Computed values

When Nd2(CN2)3 (space group C2/m) is calculated with r²SCAN shifted to the HSE06 gap, the static refractive index n(0) is 2.07, the high-frequency relative permittivity is 4.27, the 589 nm refractive index is 2.13, the optical anisotropy Δn in the long-wavelength limit is 0.731, the Δn at 589 nm is 0.820 and the ν_d is 22.